Formula & Symmetry & System & Method & Remark & Result \\
\hline
reaction ZrCl(NH2)(g) + e⁻ → ZrCl(g) + NH2⁻(g) & - & - & ωB97M-V//ωB97X-D3(BJ) & not checked against measurements; a ground state's spin is unsure & thermochemical threshold Eth(0 K) 3.79 eV \\
gaseous Ir(EtCp)(cod) & - & 10 Pa in 100 Pa of N2, cod: 1,5-cyclooctadiene & unimolecular rate theory on PBE0-D3(BJ) & the same calculation in ωB97M-V missed its lab check on main-group rates; faster routes may be missing & log10 of the upper-bound overall first-order rate of one-step unimolecular decomposition in s⁻¹ at 100 °C -26.7; log10 of the upper-bound overall first-order rate of one-step unimolecular decomposition in s⁻¹ at 200 °C -16.9; log10 of the upper-bound overall first-order rate of one-step unimolecular decomposition in s⁻¹ at 300 °C -10.6; log10 of the upper-bound overall first-order rate of one-step unimolecular decomposition in s⁻¹ at 400 °C -6.1; temperature at which the maximum estimate of the total one-step unimolecular dissociation rate reaches 0.01 s⁻¹ 530 °C \\
reaction ZrBr3* → ZrBr2* + Br* on Si-terminated ZrSi2(021) (axes c < a < b) & - & - & rev-vdW-DF2 & this method missed its lab check & forward barrier Ea,fwd, referenced to the adsorbed reactant 0.67 eV \\
the gas-phase dissociation TaF5(NH3)⁻ → TaF4(NH3) + F⁻ & - & - & ωB97M-V//ωB97X-D3(BJ) & not checked against measurements & energy change on dissociation at 0 K 3.39 eV \\
CH2CHCHCH2 adsorbed on Mo(110) & - & - & detailed balance with unit sticking on r²SCAN+rVV10//rev-vdW-DF2 & the same calculation in rev-vdW-DF2 missed its lab check on binding energies & log10 of the desorption rate constant in s⁻¹ at 200 °C -17.0; log10 of the desorption rate constant in s⁻¹ at 300 °C -10.8; log10 of the desorption rate constant in s⁻¹ at 400 °C -6.5 \\
gaseous InCl2I⁻ & - & doublet, anion of: dichloroiodoindium & ωB97X-D3(BJ) & - & In(center)–Cl(ligand) distance 2.428 Å; In–I interatomic distance 2.747 Å; angle Cl-In-Cl 106 degrees; θ(Cl–In–I) 108 degrees \\
β-trisilicon tetranitride & P6_3/m & substitutional Ag on the Si site, total spin moment of 2 μB in the -1 charge state and 1 μB in the -2 charge state & DD-r²SCAN + one-dimensional multiphonon theory with HSE06 coupling & from an extrapolated curve; other routes probably dominate; such values missed their lab check badly, and real capture can be far faster & hole trapping cross-section at room temperature, direct multiphonon mechanism, trap charge -2 before capture 2.5e-20 cm² \\
InGaZnO4 (space group R3m) with 6.25% Ti substitution on the Zn sublattice (7.7×10²⁰ cm⁻³) & - & crystal with separate Ga and Zn layers, neutral dopants in a periodic supercell, undoped r2SCAN lattice parameters, without SOC & DFT-r2SCAN & the same calculation in HSE06 missed its lab check; the Fermi level is uncertain & EF − EV 3.168 eV; upward shift of the absorption onset energy 1.446 eV \\
H-terminated Si(100)-(2×1) (one H per dimer atom) vs. a-SiO2 (4.1 OH/nm²) & - & initial uptake of tricarbonyl(1,3-cyclohexadiene)ruthenium with no inhibitor, partial pressure of the precursor: 10 Pa & transition-state theory on optB88-vdW//r²SCAN+rVV10 (no better than guessing on published processes) & r2SCAN+rVV10 missed its lab check on sticking probabilities; first steps on ideal surfaces, not a film's selectivity; one patch of a glass that a learned potential made; the limits are for a further step that takes 1 s or no time; the slab has a lower form; this approach missed its lab check on selectivity; uptake on SiO2 may be too low & lower bound for the base-10 logarithm of the ratio of uptake rates on H-passivated Si versus SiO2 at 150 °C -12.6; lower bound for the base-10 logarithm of the ratio of uptake rates on H-passivated Si versus SiO2 at 250 °C -9.9; lower bound for the base-10 logarithm of the ratio of uptake rates on H-passivated Si versus SiO2 at 350 °C -8.1; log10 uptake rate ratio (H-terminated Si/SiO2, 150 °C, upper bound) -1.1; log10 uptake rate ratio (H-terminated Si/SiO2, 250 °C, upper bound) 1.0; log10 uptake rate ratio (H-terminated Si/SiO2, 350 °C, upper bound) 0.8 \\
reaction GeH3(CF3)(g) + e⁻ → GeH3(g) + CF3⁻(g) & - & - & ωB97M-V//ωB97X-D3(BJ) & not checked against measurements & thermochemical threshold Eth(0 K) 1.47 eV \\
HfO2 (polar orthorhombic Pca2₁) doped with Sc on 6.25% of the cation sublattice and charge-balanced by vacancies on 1.56% of O sites & - & fully relaxed, one Hf30Sc2O63 SQS, lowest unconstrained polarization switching pathway found for 32 f.u. & r²SCAN+rVV10 & not checked against measurements & ferroelectric switching energy barrier 53.4 meV per formula unit \\
reaction CHBr(g) → CH(g) + Br(g) & - & - & r²SCAN-D4//ωB97X-D3(BJ) & not checked against measurements; a ground state's spin is unsure & bond cleavage energy at 0 K 3.67 eV \\
the reaction CC(O)O* → CO2* + C* on Cu(111) & - & - & harmonic transition-state theory on r²SCAN+rVV10//rev-vdW-DF2 & the same calculation in rev-vdW-DF2 missed its lab check on barriers & log10(kf/s⁻¹) at 200 °C 5.4; log10(kf/s⁻¹) at 300 °C 6.9; log10(kf/s⁻¹) at 400 °C 7.9; log10 of the backward rate constant in site⁻¹ s⁻¹ at 300 °C and unit coverages 8.9 \\
Cu2O(100) slab with 5.6 bridge-bonded OH per nm² (native Cu oxide model) & - & reaction C2H3O2* + H2O → AcOH + OH* at a full inhibitor layer of acetic acid (bound by AcOH + OH* → C2H3O2* + H2O; 5.6 per nm²), lateral cell area: 1.43 nm² & r²SCAN+rVV10 & this method missed its lab check on layers' densities and losses; the reference surface relaxed to a lower form; the top comes before the co-reactant splits & activation barrier from the adsorbed state 0.81 eV; ETS − E(separated reactants) 0.33 eV \\
clean GaN(10-10), with one Sc atom in the nearest like top site that isn't bonded to the site & - & reaction NH3(g) → NH2* + H* (dissociative adsorption; NH2 goes to the Ga atom and H to the N atom) at two bonded surface atoms (bare Ga and bare N), 1.32 nm² cell & r²SCAN+rVV10 & - & net Bader charge of the reacting Ga atom at the saddle point 1.66 e; net Bader charge of the reacting H atom at the saddle point 0.50 e \\
amorphous TiO2 with 4.1 OH per nm² & - & bis(ethylcyclopentadienyl)ruthenium adsorbed on a full inhibitor layer of butanethiol (bound by BuSH + OH* → C4H9S* + H2O; 2.7 per nm²), 1.46 nm² cell & transition-state theory on optB88-vdW//r²SCAN+rVV10 & not checked against measurements; one patch of a glass that a learned potential made; with estimated vibrations & Arrhenius desorption activation energy of the intact molecule at 250 °C 1.03 eV; 150 °C rate constant for desorption as the intact molecule, as log10(k/s⁻¹) 5.9; 250 °C rate constant for desorption as the intact molecule, as log10(k/s⁻¹) 8.3; 350 °C rate constant for desorption as the intact molecule, as log10(k/s⁻¹) 9.9 \\
an isolated pair of neutral He and Rh atoms & - & lowest electronic state found & scalar-relativistic r²SCAN & - & energy separation of the two lowest-lying electronic configurations found at an internuclear distance of 2.8 Å 0.02 eV \\
tetragonal Al3 Os2 & I4/mmm & substitutional Cl (Cl_Os) in the off-centre configuration & PBEsol + defect scattering theory & not checked against measurements; spin-orbit coupling would change it & Tr(Δρ0)/(3c) (c → 0) 60.1 μΩ cm per at.% \\
isolated neutral Zr–Pt atom pair & - & sign convention: + for a positive Pt end, state: lowest found & scalar-relativistic r²SCAN & - & electric dipole moment at an internuclear distance of 1.4 Å -0.20 D; electric dipole moment at an internuclear distance of 1.5 Å -0.43 D; electric dipole moment at an internuclear distance of 1.6 Å -0.65 D; electric dipole moment at an internuclear distance of 1.8 Å -1.17 D; electric dipole moment at an internuclear distance of 2 Å -1.91 D \\
bare Ru(0001) & - & reaction HfCpCl3 → C5H4Cl3Hf* + H* (by C-H scission; HfCpCl3 = trichloro(cyclopentadienyl)hafnium), 1.01 nm² cell & r²SCAN+rVV10 & this method missed its lab check on barriers & ETS − E(separated reactants) -2.52 eV \\
substitutional Gd_Hf defect at the (100) 180° domain wall of Pca2_1 HfO2 & - & same tetragonal distortion in both domains, no polar-layer offset, q = -1, defect at nonpolar parent coordinates (0.5, 0, 0.5), 51 Å² of DW per defect, DW motion without O leaving its cation tetrahedron & LDA on r²SCAN+rVV10 geometries & not checked against measurements; the fixed cell favours places midway through a step; depends on the cell's width; uncorrected for its images' field, which can attract the wall & barrier to the wall stepping through the defect in the more favorable direction 0.207 eV; barrier to the wall stepping through the defect in the less favourable direction 0.208 eV; highest overall energy barrier for domain-wall motion past the defect in the easier direction 0.369 eV; overall energy barrier for the domain wall to pass the defect, harder direction 0.372 eV \\
gas-phase reaction GeCl(OH)3 → GeCl(OH)2 + OH & - & - & ωB97M-V//PBE0-D3(BJ) & not checked against measurements & bond-breaking enthalpy at 298 K 420.2 kJ/mol; ΔrG (298 K, 1 bar) 374 kJ/mol; ΔrG (500 K, 1 bar) 341 kJ/mol; ΔrG (700 K, 1 bar) 309 kJ/mol \\
(Sc, Nb) co-doped monoclinic HfO2 (P21/c) with 3.12% Sc and 3.12% Nb on the cation sites & - & no applied stress, one SQS realization with cell contents Hf30ScNbO64 & r²SCAN+rVV10 & - & average effective coordination number of O 3.4; mean interatomic distance from O to its bonded neighbors 2.123 Å \\
Si dangling bond (backed by two N and one O) with Sb in place of the Si near the interface of Si4O5N2 on Si(001) & - & z = 1.9 Å into amorphous Si4O5N2, with z = 0 at interface 1 & DFT-r2SCAN & one site in one model; shallow levels aren't counted & thermodynamically stable charge state across the entire band gap of Si 0.00 e \\